Computed values

[HSE06 ΔSCF on r2SCAN+rVV10 geometries] bare GaAs(110), surface Ga atom (bonded to 3 As, and to F of the adsorbate; 0.3 Å below the adsorbate-free surface's top heavy atom; one of 4 alike) beside reacted SF6 (split into F3S (with no bond to the surface) and 3 × F (on Ga)), coverage 0.74 per nm² (remark: its lab check passed, but had no case like this; its calibration, in a metal, may not carry over; other products may be lower): E_B(Ga 2p3/2) (adsorbate-free surface E_vac = 0, calibrated to one experimental line) = 1122.24 eV
[RPBE ΔSCF on r2SCAN+rVV10 geometries] Co(0001) (clean surface), Ga atom (in ClGa; bonded to Cl, and to 3 Co of the surface) of reacted GaCl3 (split into ClGa (on Co) and 2 × Cl (on Co)), areal coverage of 1.19 per square nanometer (remark: its lab check passed, but had no case like this; its calibration, in a metal, may not carry over; other products may be lower): Ga 2p3/2 binding energy (referenced to the Fermi level, calibrated to one measured line) = 1116.60 eV
[PBEsol ΔSCF on r2SCAN+rVV10 geometries] bare (010) face of beta-Ga₂O₃, surface Ga atom (bonded to 3 O, and to O of the adsorbate; 0.4 Å below the adsorbate-free surface's top heavy atom) beside intact adsorbed acetic acid, areal coverage of 0.73 per square nanometer (remark: its lab check passed, but had no case like this; the surface is metastable, as it has a lower form; its calibration, in a metal, may not carry over; at best metastable, as a reacted form is lower; a bond of the surface opens): E_B(Ga 2p3/2) (adsorbate-free surface E_vac = 0, calibrated to one experimental line) = 1123.15 eV
[r2SCAN ΔSCF on r2SCAN+rVV10 geometries] β-Si₃N₄ (10-10) facet functionalized with NH₂ at 4.5/nm² and NH at 4.5/nm², Ga atom (bonded to 3 C, and to N of the surface) of intact adsorbed GaMe3, areal coverage of 0.76 per square nanometer (remark: its lab check passed, but had no case like this; its calibration, in a metal, may not carry over): E_B(Ga 2p3/2) (adsorbate-free surface E_vac = 0, calibrated to one experimental line) = 1120.42 eV
[r2SCAN ΔSCF on r2SCAN+rVV10 geometries] (101)-oriented α-cristobalite SiO₂ with a single-silanol surface concentration of 4.9 × 10¹⁴ cm⁻², Ga atom (in C4H11GaN2; bonded to 2 N, and to 2 O of the surface) of the adsorbed product of the step O-Ga(NMe2)2* + H → O-Ga(NMe2)(NMeCH2)* + H2 (earlier: Ga(NMe2)3 monomer binds at O-H and loses NMe2 as HNMe2), areal coverage of 0.61 per square nanometer (remark: its lab check passed, but had no case like this; its calibration, in a metal, may not carry over; the product may have lower forms): E_B(Ga 2p3/2) (adsorbate-free surface E_vac = 0, calibrated to one experimental line) = 1123.61 eV
[HSE06 ΔSCF on r2SCAN+rVV10 geometries] clean GaN(10-10), surface Ga atom (bonded to 3 N, and to C of the adsorbate; level with the adsorbate-free surface's top heavy atom; one of 2 alike) beside intact adsorbed MgCp2, areal coverage of 1.01 per square nanometer (remark: its lab check passed, but had no case like this; partly dissociated, with a bond stretched by over 18%; its calibration, in a metal, may not carry over): E_B(Ga 2p3/2) (adsorbate-free surface E_vac = 0, calibrated to one experimental line) = 1121.70 eV
[r2SCAN ΔSCF on r2SCAN+rVV10 geometries] amorphous InGaZnO4 with 6.9 OH per nm², surface Ga atom (bonded to 5 O; 4.4 Å below the adsorbate-free surface's top heavy atom) beside intact adsorbed Pt(MeCp)Me3, coverage 0.86 per nm² (remark: its lab check passed, but had no case like this; one small patch, and a learned potential made the glass; the surface is metastable, as it has a lower form; partly dissociated, with a bond stretched by over 18%; its calibration, in a metal, may not carry over; a bond of the surface opens): E_B(Ga 2p3/2) (adsorbate-free surface E_vac = 0, calibrated to one experimental line) = 1122.02 eV
[HSE06 ΔSCF on r2SCAN+rVV10 geometries] clean In₀.₅Ga₀.₅As(110), surface Ga atom (bonded to 3 As, and to Cl of the adsorbate; 0.6 Å below the adsorbate-free surface's top heavy atom) beside intact adsorbed HfCl4, areal coverage of 0.69 per square nanometer (remark: its lab check passed, but had no case like this; the alloy is an ordered stand-in; its calibration, in a metal, may not carry over): E_B(Ga 2p3/2) (adsorbate-free surface E_vac = 0, calibrated to one experimental line) = 1121.88 eV
[r2SCAN ΔSCF on r2SCAN+rVV10 geometries] AlN(10-10) with coadsorbed OH and H, one on each first-layer Al and N atom, respectively, Ga atom (bonded to 3 C, and to O of the surface) of intact adsorbed GaMe3, areal coverage of 1.08 per square nanometer (remark: its lab check passed, but had no case like this; the surface is metastable, as it has a lower form; its calibration, in a metal, may not carry over): E_B(Ga 2p3/2) (adsorbate-free surface E_vac = 0, calibrated to one experimental line) = 1121.02 eV